{"formula": "InGaZnO4 (amorphous)", "case": "In atom (bonded to 6 O; 3.95 Å from the defect) at an O vacancy (charge +2; the missing O was bonded to 1 In, 1 Ga and 1 Zn; nearest metals In at 2.1 Å, Zn at 2.2 Å, Ga at 2.4 Å, Zn at 2.9 Å and Zn at 3.0 Å)", "xc": "HSE06 on r²SCAN geometries", "remark": "such values missed their lab check, which had only other elements; a learned potential made the glass", "nuclear quadrupole interaction constant C_Q(¹¹⁵In) [MHz]": 332}